DFT results

Crystal; Symmetry; Theory; Result
Zn6IrRh5; Cmmm; r2SCAN; "mean Bader basin volume (Rh) 16.1 Å³; mean Bader basin volume (Ir) 18.2 Å³; mean Bader basin volume (Zn) 10.3 Å³"
OsMoTa6; I4/mmm; r2SCAN; "mean Bader basin volume (Ta) 16.3 Å³; mean Bader basin volume (Mo) 16.9 Å³; mean Bader basin volume (Os) 21.7 Å³"
Ga2Ag9Ba3; Immm; r2SCAN; "mean Bader basin volume (Ba) 26.6 Å³; mean Bader basin volume (Ag) 24.0 Å³; mean Bader basin volume (Ga) 20.6 Å³"
Nb2TaSc3C6; C2/m; r2SCAN; "mean Bader basin volume (Sc) 9.0 Å³; mean Bader basin volume (Ta) 10.9 Å³; mean Bader basin volume (Nb) 10.9 Å³; mean Bader basin volume (C) 13.6 Å³"
AlPd3La2Si4; P-4m2; r2SCAN; "mean Bader basin volume (La) 20.9 Å³; mean Bader basin volume (Pd) 20.6 Å³; mean Bader basin volume (Al) 8.8 Å³; mean Bader basin volume (Si) 18.1 Å³"
Bi2CmO4I; P4/mmm; r2SCAN; "mean Bader basin volume (Bi) 20.7 Å³; mean Bader basin volume (Cm) 16.6 Å³; mean Bader basin volume (O) 13.6 Å³; mean Bader basin volume (I) 40.9 Å³"
Mg4ScY; Immm; r2SCAN; "mean Bader basin volume (Y) 25.1 Å³; mean Bader basin volume (Sc) 23.9 Å³; mean Bader basin volume (Mg) 19.8 Å³"
TaNb4Au; P2/m; r2SCAN; "mean Bader basin volume (Ta) 17.9 Å³; mean Bader basin volume (Nb) 16.9 Å³; mean Bader basin volume (Au) 21.4 Å³"